When K3Rh5Te10 [No. 12] is calculated with hybrid DFT (HSE06), the calculated bandgap is 0.00 eV.

We ran hybrid DFT (HSE06) on CuGaGeS4 [No. 82] and found that its calculated bandgap is 2.76 eV.

We ran DFT (r2SCAN) on Li2TcO3 [R-3c] and found that its calculated bandgap is 1.37 eV.

When CuRb2S4Ta [No. 70] is calculated with hybrid DFT (HSE06), the calculated bandgap is 3.43 eV.

When AlC2CsN4 [No. 140] is calculated with DD-RSH-CAM with spin-orbit coupling, the calculated bandgap is 6.70 eV.

When PRh3S4 [No. 9] is calculated with DFT (r2SCAN), the calculated bandgap is 0.65 eV.

We ran DFT (PBE) on Ba2NaO6Re [No. 12] and found that its calculated bandgap is 2.14 eV.

When GaInSe2 [No. 160] is calculated with r2SCAN+rVV10, the calculated bandgap is 0.88 eV.